Computed values

Task: estimate the r²SCAN result for Sr2NiSn3 [Fmmm].
Answer: ε′(633 nm) 3.0 and imaginary part of the dielectric function at 633 nm 13

Task: estimate the r²SCAN result for WC-type hafnium monosulfide [P-6m2].
Answer: ε′(633 nm) 13 and imaginary part of the dielectric function at 633 nm 22

Q: What does r²SCAN give for Hf3SiC [Cmcm]?
A: The ε′(633 nm) is 4.6 and the imaginary part of the dielectric function at 633 nm is 14.

Q: What does r²SCAN give for CaPdIn2 [Cmcm]?
A: The ε′(633 nm) is -3.3 and the imaginary part of the dielectric function at 633 nm is 15.

Task: estimate the r²SCAN result for BiReO4 [Cmcm].
Answer: ε′(633 nm) -2.9 and imaginary part of the dielectric function at 633 nm 6.1

Task: estimate the r²SCAN result for Cu5Au4 [I4/mmm].
Answer: ε′(633 nm) -9.8 and imaginary part of the dielectric function at 633 nm 8.6

Q: What does r²SCAN give for La2CuZn [P4/mmm]?
A: The ε′(633 nm) is -2.5 and the imaginary part of the dielectric function at 633 nm is 20.

Q: What does r²SCAN give for Sc4O5 [I4/m]?
A: The ε′(633 nm) is -3.2 and the imaginary part of the dielectric function at 633 nm is 2.0.